| formula | case | functional | remark | Gibbs free energy of the product complex relative to the separated reactants at 25 °C [kJ mol⁻¹] |
|---|---|---|---|---|
| cleavage of the Si–Si bond in the Si cluster model SiHF$_2$-SiH$_3$ by HF in water | 3 additional explicit H₂O, etchant at 1 mol L⁻¹, associative reaction path | DLPNO-CCSD(T)/CBS//B3LYP-D4 plus ωB97M-V/SMD solvation | this method missed its lab check | -105.2 |
| the aqueous cleavage of the Si-Sn bond of SiF3-SnH3 (a cluster model of SiGeSn) by water | 3 further explicit waters, in pure water, associative path | ωB97M-V/C-PCM//B3LYP-D4 | this method missed its lab check | -65.7 |
| F⁻-induced Si–N bond scission in Si(NH$_2$)$_3$-NH$_2$ (a cluster representing silicon nitride) in water | 6 additional explicit H₂O, etchant at 1 mol L⁻¹, associative reaction path | PBE0-D3(BJ)/SMD//B3LYP-D4 | this method missed its lab check | -35.8 |
| the aqueous cleavage of the Si-Ge bond of Si(OH)3-Ge(GeH3)3 (a cluster model of SiGe) by HF | 3 further explicit waters, etchant at 1 mol/L, associative path | ωB97M-V/C-PCM//B3LYP-D4 | this method missed its lab check | -68.8 |
| aqueous Si-N scission of Si(OH)$_3$-N(SiH$_3$)$_2$ (SiN cluster model) by 2 HF | 3 more waters included explicitly, 1 mol dm⁻³ etchant with its components already associated, proceeds associatively | ωB97M-V/SMD//B3LYP-D4 | this method missed its lab check | -24.4 |
| HF$_2$⁻-induced splitting of Zr(OH)$_3$-OZr(OH)$_3$ (ZrO$_2$ model cluster) at its Zr–O bond under aqueous conditions | 3 additional explicit H₂O, etchant at 1 mol L⁻¹, path starting with binding of the new group at the metal center | PBE0-D3(BJ)/SMD//B3LYP-D4 | this method missed its lab check; includes the metal's uptake of water; the metal may hold too few waters; forms with a further bridge, which can be much lower, were left out | -102.9 |
| aqueous cleavage of the Ge-O bond of Ge(OH)3-OSiH3 (a cluster model of SiGe's oxide) by oxalic acid | 3 additional explicit H₂O, etchant at 1 mol L⁻¹, associative reaction path | ωB97M-V/C-PCM//B3LYP-D4 | this method missed its lab check | 22.6 |
| aqueous cleavage of the Ti-N bond of Ti(OH)3-NHTi(OH)3 (a cluster model of the oxidised surface of a nitride of Ti) by oxalic acid | 3 additional explicit H₂O, etchant at 1 mol L⁻¹, path starting with binding of the new group at the metal center | PBE0-D3(BJ)/SMD//B3LYP-D4 | this method missed its lab check; includes the metal's uptake of water; the metal may hold too few waters; forms with a further bridge, which can be much lower, were left out | -144.6 |
| the aqueous cleavage of the Si-C bond of Si(OH)2F-CH3 (a cluster model of a low-k organosilicate) by two HF | 3 further explicit waters, etchant at 1 mol/L, its parts already together, associative path | DLPNO-CCSD(T)/CBS//B3LYP-D4 plus ωB97M-V/SMD solvation | this method missed its lab check | -93.4 |
| F⁻-induced Sc–O bond scission in the Sc$_2$O$_3$ model cluster ScF$_2$(H$_2$O)-OSc(OH)$_2$(H$_2$O) in water | 3 additional explicit H₂O, etchant at 1 mol L⁻¹, path starting with binding of the new group at the metal center | LC-ωPBE-D3(BJ)/SMD//B3LYP-D4 | this method missed its lab check; includes the metal's uptake of water; the metal may hold too few waters; forms with a further bridge, which can be much lower, were left out | -60.0 |
| the aqueous cleavage of the Ge-O bond of Ge(OH)3-OGe(OH)3 (a cluster model of GeO2) by HF | 6 further explicit waters, etchant at 1 mol/L, associative path | PBE0-D3(BJ)/SMD//B3LYP-D4 | this method missed its lab check | 6.5 |
| splitting of the B–O bond of B(OH)$_2$-OSi(OH)$_3$ (a molecular model of borosilicate glass) on reaction with HF in water | 4 additional explicit H₂O, etchant at 1 mol L⁻¹, associative reaction path | PBE0-D3(BJ)/SMD//B3LYP-D4 | this method missed its lab check | 14.6 |
| the aqueous cleavage of the Si-N bond of SiH(OH)2-NHSiH3 (a cluster model of silicon nitride) by HO2⁻ (keeping its O-O bond) | 3 further explicit waters, etchant at 1 mol/L, associative path | r2SCAN-D4/SMD//B3LYP-D4 | this method missed its lab check | -35.5 |
| breaking of the Si–N bond by an aqueous H$_2$F$_3$⁻ ion in a Si(OSiH$_3$)$_3$-NHSiH$_3$ cluster representing silicon oxynitride | 3 additional explicit H₂O, etchant at 1 mol L⁻¹, associative reaction path | LC-ωPBE-D3(BJ)/SMD//B3LYP-D4 | this method missed its lab check | -12.4 |
| HF-mediated hydrolytic cleavage of the Si–F bond of Si(OH)$_2$F-F in water | 3 additional explicit H₂O, etchant at 1 mol L⁻¹, associative reaction path | PBE0-D3(BJ)/SMD//B3LYP-D4 | this method missed its lab check | 25.2 |
| aqueous cleavage of the Si-H bond of SiH(NH2)2-H (a cluster model of hydrogen-rich nitride or polysilazane) by HF | 3 additional explicit H₂O, etchant at 1 mol L⁻¹, associative reaction path | ωB97M-V/SMD//B3LYP-D4 | this method missed its lab check | -158.9 |
| reaction in which peracetic acid oxidizes the Si–Ge bond of the SiGe model cluster SiF$_3$–Ge(SiH$_3$)$_3$ in water | stepwise oxidative pathway, 1 M etchant, 3 added explicit waters | r2SCAN-D4/SMD//B3LYP-D4 | this method missed its lab check | -424.4 |